Computed values

Formula	Space group	Case	Method	Remark	Top optical phonon [cm⁻¹]
Ba₂CuNiGe₆	Amm2, No. 38	at 2 GPa	MACE-MPA-0 (machine-learned potential)	without LO-TO splitting	208